[DFT-LDA] monoclinic SnGeSb₄Se₈ [No. 8]: theoretical smallest direct gap = 0.254 eV
[MS2] rhombohedral Sc₂AlBiO₆ [No. 146]: theoretical smallest direct gap = 2.831 eV
[DFT (PBE)] monoclinic ScYAl₂N₄ [No. 6], in the ScInAl₂N₄ lattice: theoretical smallest direct gap = 2.785 eV
[DFT (PBEsol)] ReNbS2Te2, sheet, +2.4% biaxial strain in its plane: theoretical smallest direct gap = 1.189 eV